First-principles data

## PtNi6 in R-3m
PET-OMat-S (machine-learned potential) results
lowest zone-centre optic mode frequency (negative when imaginary): 51.98 cm^-1

## trigonal BaSrZn2Sn2 in P-3m1, (11-20) slab, 4.6 Å thick film
HSE06 results
remark: doubtful: it includes the strain energy of another functional's geometry
E_surf: 0.70 J/m²

## orthorhombic Ca2SnO4 in Pbam, substitutional Mo impurity at the Ca site, 1/8 substitution
optB86b-vdW+U results
remark: doubtful: the moment doesn't fit the electron count, so bands are partly filled on this k-mesh
theoretical largest E_g near the Fermi energy: 1.360 eV
theoretical E_gap (HOMO-LUMO): 0.000 eV
measured: undoped Ca2SnO4 (Pbam): band gap 5.05 eV

## orthorhombic Mn2Cr6Co in Immm
PBEsol+DMFT results
max. long-lived d moment (PM state): 0.829 μ_B
maximum equal-time d-shell moment: 1.991 μ_B
ratio of the quasiparticle effective mass to the band mass: 1.665

## trigonal Nb4Ga2BC in P-31m
revTPSS results
remark: doubtful: it includes the strain energy of another functional's geometry
ΔH_f: -0.62 eV/atom

## U4O8BrCl3, two-dimensional (2D) nanosheet
PBEsol results
average nearest-neighbor distance ⟨d_NN⟩: 2.268 Å
out-of-plane distance between the outermost atoms: 7.286 Å
lattice parameter a: 7.866 Å
lattice parameter b: 8.222 Å
average distance d_avg from Br to the 3 nearest atoms: 2.950 Å
average distance d_avg from Cl to the 3 nearest atoms: 2.804 Å

## hexagonal Ta2Co3Sn in P63/mmc, (10-10) slab, 4.3 Å thick film
r2SCAN+rVV10 results
near-Fermi-level density of states (DOS, window half-width ≈ 0.2 eV): 0.991 states/eV per atom

## hexagonal La2CuAl3 in P63/mmc, neutral Cu monovacancy, 36 atoms per supercell, pure elements as reference
PET-OMAD-S (machine-learned potential) results
E_form: 1.46 eV

## Ti2Au in I4/mmm
vdW-DF-cx results
remark: without LO-TO splitting
highest phonon wavenumber at q = 0 (without LO–TO splitting): 308 cm^-1

## cubic CsVN2 in Fd-3m, neutral vanadium monovacancy, 32-site supercell
r2SCAN results
average outward relaxation of the first-neighbor shell around the defect: 0.202 Å
displacement d_max of the most displaced host atom: 0.352 Å

## triclinic Na4CoO4 in P-1, substitutional Cl impurity at the O site (site 4 of 4), 1/16 substitution
HSE06 results
remark: not the ground state
lattice parameter a: 5.820 Å
lattice parameter b: 5.697 Å
c-axis lattice parameter: 8.899 Å
d_avg (doped site to nearest atom): 2.535 Å
volumetric strain based on volume per atom: 5.705 %

## purple plague (AuAl2) in Fm-3m, Na substituting for Al, 12.5% Na
WC results
near-Fermi-level density of states (DOS, window half-width ≈ 0.4 eV): 0.336 states/eV per atom

## ThTa2O7 in P-1, neutral O vacancy (site 4 of 7), 40-atom cell
r2SCAN results
displacement d_max of the most displaced host atom: 0.187 Å

## NiCu, (001) film, about 12 Å thick
r2SCAN results
near-Fermi-level density of states (DOS, window half-width ≈ 0.2 eV): 0.986 states/eV per atom
spin polarization near E_F: -61.85 %
largest local magnetic moment (spin contribution): 0.573 μ_B

## ZrI2, substitutional S impurity at the I site (site 1 of 2) in a sheet, 1/24 substitution
HISS results
remark: doubtful
EA: 3.62 eV

## TaNbMnRu3 in I4/mmm
PBEsol results
ρ: 11.83 g/cm³
average nearest-neighbor distance ⟨d_NN⟩: 2.659 Å
lattice parameter a: 4.431 Å
c-axis lattice parameter: 18.08 Å
average distance d_avg from Ta to the 14 nearest atoms: 2.872 Å
average distance d_avg from Nb to the 14 nearest atoms: 2.872 Å

## RhNi3Se8 in P-3m1
rVV10 results
near-Fermi-level density of states (DOS, window half-width ≈ 0.4 eV): 0.462 states/eV per atom

## tetragonal HfZrO4 in I41md, substitutional Sc impurity at the Hf site, 1/4 substitution
r2SCAN+rVV10 results
net spin magnetization integrated over the cell: 1 μ_B

## rhombohedral KTlO2 in R-3m, (11-20) slab, 8.6 Å thick film
LDA results
ionization potential (IP): 4.86 eV

## tetragonal Ti5MnRh4 in P4/mmm, (101) slab, 5.8 Å thick film
r2SCAN results
work function: 3.77 eV

## monoclinic Ti3CuAl2 in P2/m
r2SCAN results
closest atom–atom distance: 2.719 Å

## tetragonal LaRh2P2 in P4/nmm
r2SCAN results
lattice parameter a: 4.199 Å
c-axis lattice parameter: 9.615 Å

## tetragonal Sr4ZnIn in P4/mmm, neutral Sr monovacancy (13-fold site), 24 atoms per supercell, pure elements as reference
PBEsol results
E_form: 1.55 eV

## tetragonal Al3P2As in P-4m2, neutral Al-on-As antisite, 48-site supercell
r2SCAN+D3(BJ)-ATM results
remark: doubtful: the moment doesn't fit the electron count, so bands are partly filled on this k-mesh
net spin magnetization integrated over the cell: 0.667 μ_B
largest local magnetic moment (spin contribution): 0.127 μ_B